Computed values

| Formula | Space group | Functional | Bulk modulus [GPa] |
|---|---|---|---|
| hexagonal Zn$_2$Na$_2$PAs | P$\bar{6}$m2 | DFT (PBEsol) | 41 |
| trigonal Al$_3$In$_3$P$_5$N | P3m1 | PET-MAD-S 1.6 (machine-learned potential) | 80 |
| tetragonal CdZn$_3$Zr$_2$Y$_2$ | I4mm | DFT (PBEsol) | 86 |
| monoclinic Al$_2$Cu$_2$STe$_3$ | C2 | DFT (PBEsol) | 64 |
| orthorhombic ordered Ta$_2$W$_{0.5}$Mo$_{0.5}$ | Amm2 | DFT (PBEsol) | 235 |
| tetragonal Sn$_2$CdBeAs$_4$ | I$\bar{4}$ | PET-OMat-S+D3(BJ) (machine-learned potential) | 59 |
| Sc2AlN | P63/mmc | HSE12s | 119 |
| triclinic Sn$_3$Ba$_4$GeO$_{12}$ | P1 | MACE-MPA-0 (machine-learned potential) | 51 |
| trigonal ordered PtSe$_{1.2}$Te$_{0.8}$ | P3m1 | HSE06+D3(BJ) | 88 |
| triclinic VTlOBr$_3$Cl | P1 | rVV10 | 21 |
| rhombohedral MgCd$_3$S$_2$Te$_2$ | R3m | DFT (PBEsol) | 47 |
| tetragonal Ni$_5$GeSn | P4/mmm | DFT (PBEsol) | 171 |